| crystal | symmetry | case | functional | surface energy σ [J/m2] |
|---|---|---|---|---|
| Pr2MgSb4 | P-4m2 | (110) surface | r2SCAN+rVV10 | 0.84 |